A (01-12) slab of Cs2GeTe3O12 (R-3m) was studied in r2SCAN, where its surface energy equals 1.10 J/m2.
Within r2SCAN, Ag2CuSbS4 (I-42m) is found to have an energy of formation of -0.20 eV/atom.
Within r2SCAN, ZnPt5Mg6 (P2/m) is found to have a density of 10.44 g/cm³, an energy above competing phases of 25 meV/atom, a cohesive energy of 4.14 eV/atom and a states at Fermi level of 0.27 per eV per atom.
A (100) slab of In7Ag16YB8S32 (I-4) was studied in r2SCAN (remark: perhaps lowered by a distortion), where its surface energy equals 0.61 J/m2.
Within r2SCAN, Bi5VTi10 (I422) is found to have a density of 8.41 g/cm³, a cohesive energy of 4.12 eV/atom and a states at Fermi level of 0.73 per eV per atom.
A neutral missing oxygen atom (VO) in tapiolite-(Mn) (manganese(II) tantalate) (O-rich) was studied in r2SCAN, where its defect formation energy equals 6.59 eV.
Within r2SCAN, PdHg4Cu8Ge3Te8S8 (Imm2) is found to have a volume of 23.9 Å³/atom.
A neutral Fe vacancy in Fe3Ni4Ga (P4/mmm) (Fe-rich) was studied in r2SCAN, where its defect formation energy equals 0.75 eV.
FeMn2Ge3 (Cmmm) was studied in r2SCAN, where its mean energy of a set of vacancies equals 1.61 eV.
The (010) surface of FeGa8(BF3)(BF4)7 (P1) was studied in r2SCAN (remark: perhaps lowered by a distortion), where its surface energy equals 0.18 J/m2.
Within r2SCAN, a (110) slab of Ni4Fe5 (I4/mmm) is found to have a work function of 4.56 eV.
Within r2SCAN, Cu6Pd6Sr (Immm) is found to have a net moment of 0.00 μB/atom.